{"formula": "nickel monosilicide (NiSi)", "case": "slab model of the (001) surface, thickness ≈ 8 Å, Ge substituted for the outermost Si", "xc": "PBE", "remark": "doubtful", "average DOS within approximately ±0.2 eV of the Fermi level [states/eV per atom]": 0.395}
{"formula": "tetragonal WGeSi", "sg": "#107", "xc": "PBE", "average DOS within approximately ±0.2 eV of the Fermi level [states/eV per atom]": 0.179, "average v_F [10⁵ m/s]": 4.714}
{"formula": "vulcanite (copper(II) telluride)", "case": "2D sheet, 3 layers thick", "xc": "PBE+D3(BJ)", "average DOS within approximately ±0.2 eV of the Fermi level [states/eV per atom]": 0.351}
{"formula": "fcc palladium (111)", "case": "4.5 Å slab", "xc": "PBEsol", "average DOS within approximately ±0.2 eV of the Fermi level [states/eV per atom]": 2.333}
{"formula": "C49 titanium disilicide (001)", "sg": "#63", "case": "7.1 Å slab", "xc": "PBE", "average DOS within approximately ±0.2 eV of the Fermi level [states/eV per atom]": 0.452}
{"formula": "trigonal Ag2In3 (0001)", "sg": "#164", "case": "17.5 Å slab", "xc": "r2SCAN+D4", "remark": "doubtful", "average DOS within approximately ±0.2 eV of the Fermi level [states/eV per atom]": 0.307}
{"formula": "Ca2CuO3", "sg": "Immm", "case": "(001) surface, 18.1 Å film", "xc": "PBEsol", "remark": "doubtful", "average DOS within approximately ±0.2 eV of the Fermi level [states/eV per atom]": 0.113}
{"formula": "1T-platinum(IV) selenide", "sg": "#164", "xc": "PBE", "average DOS within approximately ±0.2 eV of the Fermi level [states/eV per atom]": 0.243}
{"formula": "Mg3Sn", "case": "slab model of the (0001) surface, thickness ≈ 10 Å, Cd substituted for the outermost Mg", "xc": "LDA", "remark": "doubtful", "average DOS within approximately ±0.2 eV of the Fermi level [states/eV per atom]": 0.362}
{"formula": "ZrVNi4", "sg": "C2/m", "case": "(100) surface, 15.5 Å film", "xc": "PBEsol", "average DOS within approximately ±0.2 eV of the Fermi level [states/eV per atom]": 0.744}
{"formula": "rhombohedral nickel trialuminide (NiAl3)", "sg": "#166", "case": "(11-20) slab, 8.6 Å slab", "xc": "PBEsol", "average DOS within approximately ±0.2 eV of the Fermi level [states/eV per atom]": 0.442}
{"formula": "orthorhombic Y2GaSn2As", "sg": "#38", "xc": "PBEsol", "average DOS within approximately ±0.2 eV of the Fermi level [states/eV per atom]": 0.421}